Calculated properties

Formula  Space group  Functional  Result
cubic aluminum fluoride  -  derived from diffusion Monte Carlo on cohesion (with LDA's fixed nodes) and from the RPA on formation and cohesion (on r2SCAN's orbitals)  shortfall of the RPA's cohesive energy 0.28 eV per atom
Hf3SiO8  I-42m, No. 121  DFT (r2SCAN)  volume 10.6 Å³/atom
Cu2B2SeS3  C2  hybrid DFT (HSE06)  calculated least direct gap 2.57 eV
Mn5Co3  Cmmm, No. 65  DFT (r2SCAN)  calculated band gap 0.00 eV
Ag2CdGeTe4  I-4, No. 82  r2SCAN+rVV10  bulk modulus 46 GPa
TiSnSb  Fddd, No. 70  DFT (r2SCAN)  shear modulus 54 GPa; Young's modulus 134 GPa
PtVO4  I41md, No. 109  r2SCAN+U+rVV10  bulk modulus 269 GPa
ScZr2N3  C2/m, No. 12  DFT (r2SCAN)  volume 11.8 Å³/atom
D019 WIr3  P63/mmc  the RPA on formation and cohesion (on r2SCAN's orbitals)  cohesive energy by the RPA 7.90 eV per atom; formation energy by the RPA -0.356 eV per atom
AgZn3  P-6m2, No. 187  DFT (r2SCAN)  bulk modulus 98 GPa
LaSiAs3(010) surface  Pna21, No. 33  DFT (r2SCAN)  surface energy 0.74 J/m2
CsCu3O2  P-3m1  DFT (r2SCAN)  bulk modulus 21 GPa